DFT results

With DFT (LDA), we obtain for SrHCl in #129 a calculated band gap E_g of 3.70 eV.
With DFT-PBE, we obtain for Rb3NbO8 in #121 a mean atomic volume of 17.8 Å³ per atom.